Calculated properties

## a free-standing (011) film of 10 cation layers cut from polar orthorhombic (Pca21) Hf0.5Zr0.5O2, polar axis c, Hf and Zr in alternate planes, bare
LDA on r2SCAN+rVV10 geometries results
remark: not checked against measurements
bulk energy difference ΔE, parent phase minus monoclinic (P21/c) phase: 43.3 meV per cation